monoclinic indium tantalate | optB86b-vdW (remark: doubtful: it includes the strain energy of another functional's geometry) | formation energy: -2.6 eV/atom
delafossite RhCuO₂ in R3̄m, neutral point defect V_Cu, supercell size: 28 atoms | GGA-PBE | mean outward shift of the defect site's first shell of neighbours: 0.086 Å | largest shift of a host atom: 0.107 Å